Compound  Symmetry  Functional  Result
BaAg(SO4)2  P-1  DFT-r2SCAN  elastic constant (C45) 1.7 GPa; elastic constant (C46) -2.4 GPa; elastic constant (C56) -10.5 GPa
La2Cu4Al5  Fmmm  DFT-r2SCAN  elastic constant (C11) 151 GPa; elastic constant (C12) 61.7 GPa; elastic constant (C13) 87.8 GPa; elastic constant (C22) 112 GPa; elastic constant (C23) 47.2 GPa; elastic constant (C33) 106 GPa